{"formula": "Ti2VC3", "sg": "Immm", "case": "(103) surface", "xc": "r²SCAN", "specific surface energy [J/m2]": 1.5}
{"formula": "Ca7AgO16", "sg": "No. 1", "case": "(011) slab", "xc": "r²SCAN", "remark": "may be polar", "specific surface energy [J/m2]": 0.6}
{"formula": "TaZn2N3", "sg": "No. 26", "case": "(010) slab", "xc": "r²SCAN+rVV10", "specific surface energy [J/m2]": 1.1}
{"formula": "Al16Pd7Sc6", "sg": "No. 225", "case": "(211) slab", "xc": "r²SCAN", "specific surface energy [J/m2]": 1.6}
{"formula": "double perovskite PtMgLa2O6", "case": "(11-3) slab", "xc": "r²SCAN", "specific surface energy [J/m2]": 1.5}
{"formula": "IrHfGe", "sg": "No. 62", "case": "(101) slab", "xc": "GGA-PBEsol", "specific surface energy [J/m2]": 2.0}
{"formula": "Zr2Y3N4", "sg": "No. 164", "case": "(01-13) slab", "xc": "r²SCAN", "specific surface energy [J/m2]": 1.2}
{"formula": "TaFeSi2", "sg": "Immm", "case": "(103) surface", "xc": "r²SCAN", "specific surface energy [J/m2]": 2.1}